Calculated properties

## amorphous HfO₂ with 6.7 OH/nm², MoO2Cl2 adsorbed on a full inhibitor layer of butanethiol (bound by BuSH + OH* → C4H9S* + H2O; 3.3 per nm²), less one molecule per cell,, 1.19 nm² supercell
transition-state theory on optB88-vdW//r2SCAN+rVV10 results
remark: not checked against measurements; one patch of a glass that a learned potential made; with estimated vibrations
activation energy of non-dissociative desorption at 400 °C (Arrhenius): 1.19 eV
log10 k_des (k_des in s⁻¹) for desorption of the intact molecule at 250 °C: 6.7
log10 k_des (k_des in s⁻¹) for desorption of the intact molecule at 400 °C: 9.3
log10 k_des (k_des in s⁻¹) for desorption of the intact molecule at 550 °C: 10.9

## the gas-phase dissociation InMe2(NMe2) → InMe(NMe2) + CH3
PBE0-D3(BJ)//ωB97X-D3(BJ) results
remark: not checked against measurements
ΔE_diss(0 K): 2.63 eV

## CuCl2(001), reaction Cu* + 2 Cl* + pyridine(g) → Cu vacancy + CuCl2(py)(g) (py = pyridine) at a top Cu atom (originally bonded to 4 Cl), 1.67 nm² cell
RPBE//r2SCAN+rVV10 results
remark: not checked against measurements; a lower magnetic state may exist; its electronic state is in doubt
overall energy of reaction per atom etched: 0.37 eV

## gaseous IrBr(CO)3⁺, doublet, cation of: bromotricarbonyliridium
ωB97X-D3(BJ) results
∠(C–Ir–C)_max: 174 degrees